Compound; Space group; Case; Method; Remark; Result
Co4FeNi3; P-6m2, hexagonal; -; SevenNet-l3i5 (machine-learned potential); -; elastic-constant Debye temperature TD 433.9 K
CoGe; Pnma; (100) surface, 8.0 Å film; DFT-HSE06; doubtful; electron work function 4.8 eV
Co2AgAl3; P4/mmm, tetragonal; V_Al (q = 0) defect (8-fold site), pure-element reservoirs, 24-atom supercell; DFT-HSE06; doubtful: it includes the strain energy of another functional's geometry; defect formation energy 3.2 eV
Hf4TiCN4; I4/m, tetragonal; V_N (q = 0) defect, 30-atom host supercell; HSEsol; -; D(E) averaged from about 0.4 eV below to about 0.4 eV above EF 0.279 states/eV per atom
Mg3Ag2Ga9; C2/m, monoclinic; (010) surface, film thickness 9.6 Å; DFT-HSE06; -; electron work function 4.3 eV
VRuRhZn; F-43m, cubic; (110) surface, film thickness 8.4 Å; r2SCAN+SOC; -; D(E) averaged from about 0.2 eV below to about 0.2 eV above EF 0.674 states/eV per atom
NiAu4Zn3; P4/mmm, tetragonal; (110) surface, film thickness 6.6 Å; DFT-HSE06; doubtful; D(E) averaged from about 0.2 eV below to about 0.2 eV above EF 0.345 states/eV per atom
Lu3NiGa2InGe2; Amm2, orthorhombic; -; PET-OMat-S (machine-learned potential); -; "polycrystalline shear wave velocity 1.944 km s⁻¹; elastic-constant Debye temperature TD 240.4 K"
Tl2MnCl6; Fm-3m, cubic; -; DFT-PBEsol; -; ΔHf -1.0 eV per atom
Pt3Pd2; -; (110)-oriented film, ~8 Å thick ({100} of the parent cubic lattice); HISS; -; calculated Eg 0.0 eV
Pd2Te; -; (001)-oriented film, t ≈ 12 Å, outermost Pd atoms replaced with Ag; DFT-PBEsol; -; D(E) averaged from about 0.2 eV below to about 0.2 eV above EF 0.507 states/eV per atom
La2CoSi; R3m, rhombohedral; Si_i (q = 0) defect, 28-atom host supercell; DFT-PBEsol; -; D(E) averaged from about 0.4 eV below to about 0.4 eV above EF 1.141 states/eV per atom